HSE predicts that Sb substituting for Se (site 2 of 4) in Ge8S3Se4Te (space group Cm) (1 in 12) (remark: doubtful: it includes the strain energy of another functional's geometry) has an energy of substitution of 1.12 eV.
r2SCAN+SOC gives a Hg atom occupying an In lattice site (HgIn) in La2InGe2 (space group P4/mbm, No. 127) (1/6 substitution) (remark: doubtful: it includes the strain energy of another functional's geometry) an energy of substitution of 0.15 eV.
HSE06+D3(BJ) predicts that a Bi atom occupying a S lattice site (BiS) in ordered ZrS0.4Se1.6 (space group P-1, No. 2) (1/4 substitution) (remark: doubtful: it includes the strain energy of another functional's geometry) has an energy of substitution of 3.47 eV.
r²SCAN gives Si substituting for As (site 2 of 6) in In6GaPAs6 (space group Cm) (1 in 18) an energy of substitution of 1.74 eV.
HSE predicts that a Ge atom occupying an Al lattice site (GeAl) (14-fold site) in IrCuAl2 (space group Cmme, No. 67) (1/24 substitution) has an energy of substitution of 2.14 eV.
r2SCAN+SOC gives a Li atom occupying a Pb lattice site (LiPb) in rock-salt lead selenide (space group Fm-3m, No. 225) (1/16 substitution) (remark: doubtful: it includes the strain energy of another functional's geometry) an energy of substitution of -0.51 eV.
r2SCAN+D3(BJ)-ATM+SOC predicts that Pt substituting for Mo in MoAl5 (space group R-3c) (1 in 8) has an energy of substitution of 0.39 eV.
MACE-MPA-0 (machine-learned potential) gives an Ag atom occupying an Ir lattice site (AgIr) in LaIrNi2 (space group R3m, No. 160) (1/8 substitution) an energy of substitution of 1.11 eV.
HSE predicts that a Ce atom occupying a Th lattice site (CeTh) in K2SrThSe4 (space group P2/m, No. 10) (1/4 substitution) has an energy of substitution of 0.49 eV.
mBEEF gives a Cl atom occupying an O lattice site (ClO) (site 3 of 3) in Ru2O5 (space group C2/c, No. 15) (1/20 substitution) (remark: doubtful: it includes the strain energy of another functional's geometry) an energy of substitution of 2.50 eV.
r2SCAN+SOC predicts that a Sb atom occupying a Sn lattice site (Sb_Sn) in ordered V3Sn0.5Ge0.5 (space group Pm-3, No. 200) (1/4 substitution) has an energy of substitution of -0.70 eV.
PET-OMat-S (machine-learned potential) gives Y substituting for Sc in rock-salt ScS (space group Fm-3m) (1 in 27) an energy of substitution of -0.14 eV.
PET-OMat-S (machine-learned potential) predicts that a Cr atom occupying an In lattice site (CrIn) in indium sulfide (space group R-3c, No. 167) (1/12 substitution) has an energy of substitution of -0.12 eV.
GGA-PBEsol gives P substituting for N in RuCd2C6N6 (space group P-31m) (1 in 18) (remark: doubtful: the cell isn't fully relaxed) an energy of substitution of 2.59 eV.
r²SCAN predicts that a Mo atom occupying a Pd lattice site (MoPd) (site 3 of 3) in vysotskite (palladium sulfide) (1/16 substitution) has an energy of substitution of 1.04 eV.
vdW-DF2 gives Ga substituting for Cu (site 3 of 3) in Pt2Cu5Zn (space group Pbam) (1 in 20) (remark: doubtful: it includes the strain energy of another functional's geometry) an energy of substitution of -0.20 eV.
MACE-MPA-0+D3(BJ) (machine-learned potential) gives a P atom occupying a S lattice site (P_S) (4-fold site) in MgV4S8 (space group F-43m, No. 216) (1/32 substitution) an energy of substitution of 1.52 eV.
r²SCAN predicts that a Ru atom occupying a Cu lattice site (RuCu) in Cu3Sn (space group P63/mmc, No. 194) (1/18 substitution) (remark: doubtful) has an energy of substitution of 0.38 eV.
GGA-PBEsol predicts that W substituting for Zr in Ca4Zr3TaN8 (space group R-3m) (1 in 6) has an energy of substitution of 3.34 eV.
r2SCAN+D3(BJ) gives a Pt atom occupying a Ge lattice site (PtGe) in chalcopyrite-type zinc germanium phosphide (1/8 substitution) an energy of substitution of 1.00 eV.
GGA-PBEsol gives a Bi atom occupying an As lattice site (BiAs) (next to 1 Al and 3 Ga) in ordered Ga0.625Al0.375As (space group P-4m2, No. 115) (1/32 substitution) an energy of substitution of 1.22 eV.
r2SCAN+SOC gives a Nb atom occupying a W lattice site (NbW) in WPt3 (space group P63/mmc, No. 194) (1/6 substitution) (remark: doubtful: it includes the strain energy of another functional's geometry) an energy of substitution of -2.05 eV.
LDA predicts that a Sb atom occupying a Se lattice site (SbSe) in Cu3AsSe4 (space group P-43m, No. 215) (1/16 substitution) (remark: doubtful: it includes the strain energy of another functional's geometry) has an energy of substitution of 0.89 eV.
r2SCAN+D3(BJ)+SOC predicts that a Na atom occupying a Hf lattice site (NaHf) in Hf2ZrIr9 (space group P4/mmm, No. 123) (1/4 substitution) has an energy of substitution of 5.45 eV.